Simulation summary

When MgAl2Se2Te2 in C2 is calculated with SCAN (remark: doubtful), the hole eff. mass (directional harmonic avg.) is 0.891 m₀.
When thortveitite (scandium disilicate) in C2/m is calculated with r2SCAN, the hole eff. mass (directional harmonic avg.) is 3.064 m₀.
We ran LDA on Tl2PbSe2O8 in R-3m (remark: doubtful) and found that its hole eff. mass (directional harmonic avg.) is 2.329 m₀.
We ran rVV10 on Si2H7N3O2 in P-1 (remark: doubtful) and found that its hole eff. mass (directional harmonic avg.) is 7.465 m₀.